First-principles data

the reaction Mo(CO)6* → Mo(CO)5* + CO* on Mo(110) precovered with 11.4 O per nm², 1.75 nm² cell
functional: harmonic transition-state theory on rev-vdW-DF2
remark: this method missed its lab check on clean surfaces' barriers; the layer has a lower arrangement that the search missed; the layer rearranges into a higher form than its reference, and a lower one may exist; may be too fast, as any rise to the separated fragments isn't counted
log10 of the reaction probability per collision from the gas (300 °C, if the layer doesn't block it): -1.4

O2(ads) → 2 O(ads) on Ru(0001) with 5.9 preadsorbed O atoms per nm², A = 1.02 nm²
functional: harmonic transition-state theory on rev-vdW-DF2
remark: this method missed its lab check on clean surfaces' barriers; any barrier to entering the layer is left out; no saddle, as the path falls straight to the products
log10 of the reaction probability per collision from the gas (300 °C, if the layer doesn't block it): 0.0